## CaLa2Zn (Immm), (001) surface, 18.4 Å film
HSE06 results
calculated bandgap: 0.00 eV

## tetragonal Pr2Fe2O3Se2 (100) (I4/mmm), t_film = 3.9 Å
PBEsol results
electronic DOS in a window of about ±0.2 eV centered on the Fermi energy: 1.766 states/eV per atom
spin polarization near EF: 60.57 %
max. atomic spin moment ms: 2.913 μB

## orthorhombic Co2PtNi3 (Amm2)
PET-OMat-S (machine-learned potential) results
incompressibility: 188 GPa

## Y4AsP2Sb (Cmmm)
PET-MAD-S 1.6 (machine-learned potential) results
isotropic aggregate VS: 3.159 km s⁻¹
ΘD (elastic): 355.6 K

## orthorhombic Cr2Co3Ni3S8 (F222)
r²SCAN results
remark: doubtful
magnetization M: 0.43 μB per atom

## rhombohedral ZnS2C2O6F6 (R-3), 2D sheet, layer number N = 1
r2SCAN+D3(BJ) results
conduction band minimum below the vacuum level: 1.28 eV

## trigonal Hf4PtSe6Te4 (P3m1), point defect Pt_Se (q = 0) (site 4 of 6), 45-atom simulation cell, with respect to the elemental phases
r2SCAN+SOC results
remark: doubtful: it includes the strain energy of another functional's geometry
formation enthalpy: 2.06 eV

## tetragonal Mo4Cr5 (110) (I4/mmm), t_film = 6.3 Å
MS1 results
remark: doubtful: it includes the strain energy of another functional's geometry
γ_surf: 3.02 J m⁻²

## CuBS2 (I-42d), Ni substituting for Cu, 1 in 8
HSE06 results
remark: doubtful: it includes the strain energy of another functional's geometry
substitutional energy: -0.35 eV

## K3BP2 (C2/c), (110) surface, 18.5 Å film
r2SCAN+D3(BJ) results
IP: 2.95 eV

## trigonal Zr6PdTe2 (P31m)
r²SCAN results
a: 7.774 angstrom
lattice constant c: 3.764 angstrom

## trigonal FrAgGeF6 (P312), point defect Ag_i (q = 0), 27-atom simulation cell, with respect to the elemental phases
PBEsol results
formation enthalpy: 2.33 eV

## rhombohedral Be17Hf2 (R-3m), point defect Ta_Hf, substitution level 1/4
r²SCAN results
electronic DOS in a window of about ±0.4 eV centered on the Fermi energy: 0.149 states/eV per atom

## MnNi2Al3, (110) slab, approximately 8 Å thick, with Zn on the outermost Al sites
HSE06 results
remark: doubtful
spin polarization near EF: -21.96 %

## tetragonal NbFe4Pt5 (P4/mmm)
HSE06 results
remark: doubtful: it includes the strain energy of another functional's geometry
formation enthalpy: -0.57 eV/atom

## orthorhombic Mn3Fe2Co3 (Pmm2)
PBEsol results
remark: doubtful
formation enthalpy: -0.03 eV/atom

## hexagonal TiZr8 (P6/mmm)
PBEsol results
V/N: 21.5 Å³/atom

## tetragonal Y4AgIn (110) (P4/mmm), t_film = 7.5 Å
HSE06 results
vacuum work function: 3.08 eV

## orthorhombic AgAlSnSe4 (Imma), point defect Va_Sn (q = 0), 28-atom simulation cell, with respect to the elemental phases
PBEsol results
remark: doubtful
formation enthalpy: 3.67 eV

## trigonal CoAs2O6 (10-11) (P-31m), t_film = 6.1 Å
SevenNet-l3i5 (machine-learned potential) results
remark: not the ground state
γ_surf: 0.70 J m⁻²

## orthorhombic NiPt2AgCu4 (Pmm2)
HSE06 results
electronic DOS in a window of about ±0.4 eV centered on the Fermi energy: 0.399 states/eV per atom
enthalpy of mixing ΔH_mix from the Pmm2 end members Ni3AgCu4 and Pt3AgCu4: 34.00 meV per atom

## rhombohedral NaLiMgCoF6 (R3)
r²SCAN results
ΘD (elastic): 492.7 K

## hexagonal YAlSi (10-10) (P-62m), t_film = 12.1 Å
r2SCAN+SOC results
vacuum work function: 3.05 eV

## Mg2Zn3Al2, (010) slab, roughly 10 angstroms thick, using the ordered phase's crystallographic axes, outermost magnesium atoms replaced by silver
r²SCAN results
remark: doubtful
vacuum work function: 4.43 eV